Simulation summary

| crystal | case | functional | remark | log10 of the relative uptake rate on W(110) versus Si₃N₄ at 150 °C | log10 of the relative uptake rate on W(110) versus Si₃N₄ at 250 °C | log10 of the relative uptake rate on W(110) versus Si₃N₄ at 350 °C |
|---|---|---|---|---|---|---|
| pristine W(110) compared with an amorphous Si₃N₄ surface carrying 4.3 NH₂ and 4.3 NH groups per nm² | initial uptake of tetrakis(dimethylamido)hafnium after the inhibitor iodoethane (100 Pa; a layer with a one-molecule gap in each cell wherever it stays), precursor at 10 Pa | transition-state theory on optB88-vdW//r2SCAN+rVV10 (no better than guessing on published processes) | r2SCAN+rVV10 missed its lab check on sticking probabilities; first steps on ideal surfaces, not a film's selectivity; one patch of a glass that a learned potential made; the slab has a lower form; this approach missed its lab check on selectivity; uptake on W(110) may be too high | -8.2 | -7.0 | -5.9 |